Calculated properties

With r²SCAN, we obtain for Ga2Al3O8 in C2/m (+1% biaxial strain in the (010) plane) a lowest optical phonon at the zone centre (negative if imaginary) of 162.8 cm⁻¹.

Calculations on trigonal Cl6CsMoNa in P312, no. 149 (-2.4% biaxial strain in the (0001) plane) with MACE-MPA-0 (machine-learned potential) yield an energy relative to the unstrained cell of 1.876 meV/atom and a mean in-plane stress, positive in tension of -0.380 GPa.

With SevenNet-l3i5 (machine-learned potential), we obtain for triclinic As4Au4Ge3Sn in P1, no. 1 a shear modulus (Hill average) of 13.55 GPa, a Young's modulus (Hill average) of 37.00 GPa, a highest zone-centre vibration of the computed cell of 237.1 cm⁻¹, an energy of mixing from AuSnAs and AuGeAs in the C2 structure of 3.970 meV/atom, a Poisson's ratio (Hill average) of 0.366 and a longitudinal speed of sound in a polycrystal of 2.780 km/s.

Calculations on monoclinic BiCa2Mg2P2SbSr2 in Cm, no. 8 with GGA-PBEsol yield a lowest optical phonon at the zone centre (negative if imaginary) of 45.62 cm⁻¹.

Calculations on tetragonal Pt3V5 in P-4m2, no. 115 with r²SCAN yield a lowest optical phonon at the zone centre (negative if imaginary) of 79.25 cm⁻¹.

With TM, we obtain for Mg3AsClI2 in Pm (remark: doubtful) a hole mass (harmonic mean over directions) of 0.563 m_e.

With HSE, we obtain for CdZn3O4 in P-4m2 an energy of formation of -1.38 eV/atom.

With PET-MAD-S 1.6 (machine-learned potential), we obtain for monoclinic SSeSn in Cc, no. 9 a volume of 29.9 Å³/atom.